Simulation summary

formula, space group, system, method, result
cubic IrCo7 intermetallic, "Fm-3m, no. 225", at the lattice parameters of IrRh7, HSE06, DOS near EF (about ±0.2 eV) 0.281 states/eV per atom; spin polarization near the Fermi level -32.97 %; largest atomic spin magnetic moment 2.215 μ_B
monoclinic In4SSe, "C2/m, no. 12", -, HSE06, DOS near EF (about ±0.2 eV) 0.223 states/eV per atom